DFT results

- F-43m BN(110) on Pm-3m LaAlO3(100), fit 2: r²SCAN+rVV10 with HSE06 band edges VBM of BN relative to LaAlO₃ 1.30 eV, CBM of BN relative to LaAlO₃ 2.23 eV